Simulation summary

Calculations on one impact of a neutral 5 eV H atom on bare W(110) surface (incident along the normal, aimed at a point 0.1 Å from the highest W atom, on a line that passes 0.10 Å from W at the top and 1.48 Å from W 2.1 Å below the top, slab at 0 K, at the moment of the greatest force on the projectile) with RPBE on r2SCAN geometries (remark: not checked against measurements; one trajectory, not a mean; leaves out the loss to the electrons, which may be larger) yield a potential energy (relative to the slab at rest and the projectile far away) of 5.30 eV.